First-principles data

Task: estimate the isotropic Eliashberg theory in PBEsol result for TcP (Pnma).
Answer: Tc (isotropic Migdal–Eliashberg) 2.7 K

Task: estimate the isotropic Eliashberg theory in PBEsol result for hexagonal Co1 Hf6 In2 (P6̄2m).
Answer: Tc (isotropic Migdal–Eliashberg) 5.1 K

Task: estimate the isotropic Eliashberg theory in PBEsol result for tetragonal Na2 Pb5 Sn1 (P4/mmm).
Answer: Tc (isotropic Migdal–Eliashberg) 4.7 K

Q: What does isotropic Eliashberg theory in PBEsol give for hexagonal S2 Se2 Ta1 W1 (P6̄m2)?
A: The Tc (isotropic Migdal–Eliashberg) is 8.0 K.